First-principles data

Compound & System & Method & Remark & Result \\
\hline
H–Si(111) (one Si–H bond per surface Si) & band of the rock of CH3 bonded to N (mixed with the rock of CH3 bonded to C; the lower in wavenumber of 2 such; 6 modes per cell) at the reacting site after the step Si-H* + Hf(NEtMe)4 → Si-Hf(NEtMe)3* + HNEtMe, 1.2 nm² surface cell & r²SCAN+rVV10 & not checked against measurements; this method's intensities are noisy on Si and Ge, and weak ones by twofold or more; the product may have lower forms & surface-normal component of the infrared intensity per cell 12 km/mol \\
melt-quenched amorphous InGaZnO$_4$ (quench rate 3 K/ps) & Ga atom (bonded to 4 O at 1.81 to 1.90 Å), no defects, quench #4 & LAK on r²SCAN geometries & such values missed their lab check; a learned potential made the glass; the sign means little, as η is near 1 & ⁷¹Ga NMR quadrupolar coupling parameter C_Q -25.2 MHz \\
In + Pt system (two neutral atoms in free space) & lowest state found, V(r)/(Z_1Z_2e²/4πε_0r) & scalar-relativistic r²SCAN & not checked against measurements; lacks spin-orbit coupling, which matters here & screening function χ at an internuclear separation of 1.1 Å 0.00390; screening function χ at an internuclear separation of 1.2 Å 0.00274; screening function χ at an internuclear separation of 1.3 Å 0.00192; screening function χ at an internuclear separation of 1.4 Å 0.00131; screening function χ at an internuclear separation of 1.5 Å 0.000871; screening function χ at an internuclear separation of 1.6 Å 0.000554 \\
gas-phase reaction ZnMe(NEtMe) → ZnHMe + MeN=CHMe & - & transition-state theory on CCSD(T)//PBE0-D3(BJ) & not checked against measurements & log10 of the high-pressure-limit unimolecular rate constant k∞ in s⁻¹ at 200 °C -5.1; log10 of the high-pressure-limit unimolecular rate constant k∞ in s⁻¹ at 300 °C -1.8; log10 of the high-pressure-limit unimolecular rate constant k∞ in s⁻¹ at 400 °C 0.5 \\